First-principles data

AlGaN2 in P3m1 by DFT-PBEsol -> average volume per atom 8.8 Å^3/atom